r2SCAN run on GaWSi [P6₁22] finished: ρ_calc = 11.00 g/cm³, energy relative to competing phases = 83 meV atom⁻¹, E_coh per atom = 5.27 eV atom⁻¹, electronic density of states at the Fermi level N(E_F) = 0.53 per eV per atom
r2SCAN run on AlBe₂LiO₄ [R3m] finished: ρ_calc = 3.23 g/cm³, energy relative to competing phases = 22 meV atom⁻¹, E_coh per atom = 5.97 eV atom⁻¹
r2SCAN run on MnMo₂Hf [P3m1] finished: formation energy from the elements = -0.03 eV atom⁻¹
r2SCAN+U run on Cr₂PbBaO₅ [P1] finished: formation energy from the elements = -2.25 eV atom⁻¹